DFT results

| crystal | system | theory | shortest N–S bond length, q = +2 [Å] | magnitude of the N displacement from its lattice site for defect charge +2 [Å] | shortest N–Zn bond length, q = 0 [Å] | magnitude of the N displacement from its lattice site for defect charge 0 [Å] |
|---|---|---|---|---|---|---|
| zinc-blende ZnS | N substituting for S (N_S) | HSE06 hybrid DFT | 1.68 | 1.13 | 1.99 | 0.08 |